{"compound": "AuInSe2", "space_group": "R-3m", "method": "MGGAC", "calculated bandgap [eV]": 1.2}
{"compound": "orthorhombic Nb2Ru2CN", "space_group": "#44", "method": "PET-OMAD-S (machine-learned potential)", "compression modulus [GPa]": 228}
{"compound": "tetragonal LaPtGe2Si", "space_group": "#107", "method": "HSE06", "average DOS within approximately ±0.2 eV of the Fermi level [states/eV per atom]": 0.213}
{"compound": "tetragonal GaBP2", "space_group": "#115", "system": "biaxial ε∥ = -1.2%, (110) plane", "method": "WC", "volume [Å³ per atom]": 16}
{"compound": "tetragonal SiC (carborundum)", "space_group": "#136", "system": "-3% uniaxial deformation along [100], cell otherwise fixed", "method": "Tersoff (force field)", "energy relative to the unstrained structure [meV/atom]": 12.32, "uniaxial stress (tension positive) [GPa]": -12.65}
{"compound": "monoclinic Sc3SeS", "space_group": "#10", "method": "r2SCAN", "calculated bandgap [eV]": 0.0}
{"compound": "stannite Cu2ZnSiTe4", "space_group": "#121", "method": "PET-OMAD-S (machine-learned potential)", "remark": "without LO-TO splitting", "highest optical phonon frequency at Γ [1/cm]": 342}
{"compound": "Fr2AgGaF6", "space_group": "Fm-3m", "system": "-1.5% biaxial strain in the (111) plane", "method": "HSE06", "calculated Eg (direct) [eV]": 4.829, "energy relative to the unstrained structure [meV/atom]": 1.776, "half-trace of the in-plane stress tensor (compression negative) [GPa]": -1.053}
{"compound": "cubic AlPdNiIn", "space_group": "#216", "method": "LAK", "volume [Å³ per atom]": 16}
{"compound": "tetragonal YCu4Ga2", "space_group": "#139", "system": "with the lattice vectors of YCu4Al2", "method": "TM", "average DOS within approximately ±0.2 eV of the Fermi level [states/eV per atom]": 0.347}
{"compound": "orthorhombic Ti5Pd", "space_group": "#65", "system": "+2% strain applied along the [100] axis", "method": "r2SCAN", "lattice parameter along the a axis [angstrom]": 4.498, "b [angstrom]": 13.84, "unit cell dimension c [angstrom]": 3.188, "mass density [g cm⁻³]": 5.786, "mean NN distance [angstrom]": 2.734, "minimum first-shell coordination distance d_min of Pd [angstrom]": 2.704}
{"compound": "Ca2InSn", "space_group": "P4/mmm", "method": "PET-OMat-S (machine-learned potential)", "modulus of rigidity (Hill average) [GPa]": 28.02, "Young's modulus (Voigt–Reuss–Hill average) [GPa]": 66.13, "single-crystal elastic constant C11 [GPa]": 61.73, "single-crystal elastic constant C12 [GPa]": 11.92, "single-crystal elastic constant C13 [GPa]": 22.15, "single-crystal elastic constant C33 [GPa]": 79.79}